Simulation summary

| Crystal | Symmetry | System | Functional | Remark | Result |
|---|---|---|---|---|---|
| In3GaO6 (indium gallium oxide) | R3, no. 146 | - | HSEsol | - | calculated smallest direct gap 2.678 eV |
| AgIn intermetallic | C2/m, no. 12 | (001) plane strained biaxially by +3% | PBEsol | doubtful | energy relative to the unstrained cell 9.369 meV/atom |
| Al2PAs | R3m, no. 160 | pressure: 6 GPa | LDA | - | calculated band gap 1.10 eV |
| ScTaPb2Ge2 (scandium tantalum lead germanide) | C2, no. 5 | - | PBEsol | - | density of states within about 0.2 eV of the Fermi level 0.460 states/eV per atom |
| NaCu4Bi2 | R-3m | - | PBE | - | volume 20.7 Å³/atom |
| PtP2SnSe6 | C2 | +1% uniaxial strain along [001], other dimensions held | PBE | - | hole mass (harmonic mean over directions) 2.081 m_e |
| TiTaC2 (titanium tantalum carbide) | R-3m, no. 166 | ε = +2% along [0001], all other strain components zero | WC | - | density of states within about 0.2 eV of the Fermi level 0.303 states/eV per atom; mean Fermi velocity 6.728 10⁵ m/s |
| MnPdNiIn intermetallic | F-43m, no. 216 | - | PET-OMat-S (machine-learned potential) | - | formation energy -0.22 eV/atom |
| DyZnTl intermetallic | P63/mmc, no. 194 | lattice parameters set to LaZnTl values | PBEsol | - | mean distance to the nearest neighbour 2.944 Å; mean distance from the Dy site to its 12 nearest neighbours 3.353 Å |
| LaPdCdCu | F-43m | - | SevenNet-0 (machine-learned potential) | - | lowest optical phonon at the zone centre (negative if imaginary) 23.13 cm⁻¹ |
| Pd3Ru2PtSi3 | Amm2 | +1% biaxial strain in the (001) plane | PBEsol | - | lattice constant a 3.724 Å; lattice constant b 10.82 Å; lattice constant c 6.253 Å; density 10.55 g/cm³; mean distance to the nearest neighbour 2.406 Å; shortest distance from Pt to its first shell of neighbours 2.361 Å |
| ZrW2TiSi4 (zirconium tungsten titanium silicide) | Pmm2, no. 25 | - | LDA | - | formation energy -0.32 eV/atom |
| BaSr2Nb3O9 (barium strontium niobium oxide) | P-3m1, no. 164 | - | SevenNet-0 (machine-learned potential) | - | lowest optical phonon at the zone centre (negative if imaginary) 57.14 cm⁻¹ |
| Ta3NbWMo3 | Cmm2 | - | PBE | - | density of states within about 0.2 eV of the Fermi level 0.706 states/eV per atom |
| zinc rhodate spinel | - | - | r2SCAN | doubtful | formation energy -1.18 eV/atom |
| BeFeNi2 intermetallic | P4/mmm, no. 123 | (001) plane strained biaxially by +1.5% | PBE | - | magnetic moment 0.81 μB/atom |